DFT results

[GW (G0W0@PBE)] CO2 [P42/mnm], at 6 GPa (remark: doubtful: the step to a band edge, which was taken from another method's bands, may not hold here): calculated band gap = 10.02 eV
[HSE06] beta-MoGe2 [I4/mmm, tetragonal], [100] axis strained uniaxially by +3%: calculated band gap = 0.00 eV; vs experimental value: unstrained MoGe2 (phase not stated): band gap 0 eV (metallic, no gap)
[r2SCAN] Si3Mo2C2N3 [R3m], at 16 GPa: lattice constant a = 2.755 Å, lattice constant c = 38.38 Å, density = 6.757 g/cm³, mean distance to the nearest neighbour = 1.959 Å, mean distance from the Si site to its 6 nearest neighbours = 1.921 Å
[HSE06] Ag2ZnSiSe2Te2 [C2, monoclinic], at the lattice parameters of Ag2CdSiSe2Te2: calculated band gap = 1.02 eV
[r2SCAN] Ca4BiSe2Cl [I4/mmm, tetragonal]: shear modulus (Hill average) = 27.99 GPa, Young's modulus (Hill average) = 68.70 GPa, elastic constant C11 = 98.63 GPa, elastic constant C12 = 16.20 GPa, elastic constant C13 = 16.78 GPa
[HISS] La3Cu2Sn4 [C2/m, monoclinic], (100) biaxial strain, ε = -2%: volume = 25.9 Å³ per atom
[PBEsol] MnNi7 [I4/mmm, tetragonal]: formation energy = -0.04 eV per atom
[MACE-MPA-0 (machine-learned potential)] MgLa2GeO6 [R-3]: volume = 12.1 Å³ per atom
[PET-OMat-S (machine-learned potential)] ordered Ti3Te0.5S0.5 [Amm2, orthorhombic], Amm2 atomic arrangement with 67% mixed pairs: formation energy = -0.55 eV per atom
[PBEsol] CaMg5As4 [P-3m1]: elastic constant C13 = 28.73 GPa, elastic constant C33 = 91.05 GPa, elastic constant C44 = 32.59 GPa, Poisson's ratio (Hill average) = 0.264, longitudinal speed of sound in a polycrystal = 5.255 km/s, transverse speed of sound in a polycrystal = 2.977 km/s
[LDA] Bi2Te3 [P-3m1, trigonal], (0001) biaxial strain, ε = +2%: hole mass (harmonic mean over directions) = 0.348 m_e; vs experimental value: unstrained Bi2Te3 (R-3m): hole mass 0.21 m_e (300 K)
[HSE06] GdOH [R-3m, rhombohedral], at the lattice parameters of AcOH: calculated band gap = 3.92 eV